Calculated properties

alpha-B$_{2}$O$_{3}$ (P3$_{1}$21) | AMSET (r2SCAN's bands fitted to HSE06's, with spin-orbit coupling) | AMSET n-type PF_best/PF_worst at 300 K and the optimal doping for the best axis 2.5 | electrical conductivity σ calculated with AMSET for 10¹⁹ cm⁻³ electron doping at 300 K 11 S/cm | AMSET-calculated mobility at 300 K for an electron concentration of 10¹⁹ cm⁻³ 7 cm²/Vs